Calculated properties

Within PBEsol, a niobium-on-tantalum substitution (site 1 of 2) in Ta3AlB8 in P6/mmm (1 in 12) is found to have a near-Fermi-level density of states (DOS, window half-width ≈ 0.4 eV) of 0.245 states/eV per atom.
The (0001) surface of Pt2ZnGe2 in P-3m1 (10.3 Å film) was studied in LDA, where its near-Fermi-level density of states (DOS, window half-width ≈ 0.2 eV) equals 0.224 states/eV per atom.
Neutral interstitial hydrogen in W2TiMoS8 in P3m1 (48-atom cell) was studied in LDA, where its near-Fermi-level density of states (DOS, window half-width ≈ 0.4 eV) equals 0.156 states/eV per atom.
A (001)-cut slab of HfTaSi (about 7 Å thick (on the ordered crystal's own axes), with Zr for the outermost Hf) was studied in HSE06, where its near-Fermi-level density of states (DOS, window half-width ≈ 0.2 eV) equals 0.556 states/eV per atom.